{"compound": "gaseous SiF2(OSiH3)⁺", "system": "singlet, cation of: difluoro(siloxo)silicon", "method": "ωB97X-D3(BJ)", "r(Si-F) (center to ligand) [Å]": 1.534, "r(Si-O) (center to ligand) [Å]": 1.519, "F-Si-F angle (at the central atom) [degrees]": 114, "F-Si-O angle (at the central atom) [degrees]": 123}
{"compound": "H/Si0.5Ge0.5(100)-(2×1) with two H per dimer, one on each atom", "system": "surface Si atom (bonded to 3 Ge, and to O of the adsorbate; level with the adsorbate-free surface's top heavy atom) beside reacted butanal (turned into C4H9O (with H from the slab, on Si)), adsorbate coverage of 0.82 per nm²", "method": "r2SCAN ΔSCF on r2SCAN+rVV10 geometries", "remark": "one random arrangement of the alloy; other products may be lower", "Si 2p3/2 BE (vs. E_vac of the adsorbate-free surface, one-point calibration to experiment) [eV]": 104.75, "EB(Si 2p3/2) − EB(substrate Si 2p3/2) [eV]": 0.79, "initial-state Si 2p3/2 chemical shift referenced to the substrate signal [eV]": 0.49, "ΔBE_final(Si 2p3/2) vs. substrate peak [eV]": 0.30}